Calculated properties

Crystal; System; Functional; Remark; Shortest nonbonded Si···S distance between adsorbate Si and surface S [Å]
SiH3(NMe2) adsorbed on Ge(100)-(2×1), with one SH and one H on each dimer, and every SH on the same side of the row; molecular adsorption, coverage 0.78 nm⁻²; r²SCAN+rVV10; at best metastable, as a reacted form is lower in r2SCAN+rVV10; 3.60